Computed values

orthorhombic As1 P1 Sn1 Zn1 (No. 24) (under uniaxial strain of +3.6% in the [100] direction, other dimensions fixed) was studied in OFR2, where its theoretical smallest direct gap equals 0.255 eV.
monoclinic As2 Se3 (No. 12) (at p = 3 GPa) was studied in LDA, where its theoretical smallest direct gap equals 0.534 eV. In the lab, As2 Se3 (phase not stated) at ambient pressure shows a smallest direct gap of 2.2 eV (single crystal, optical absorption and photoconduction).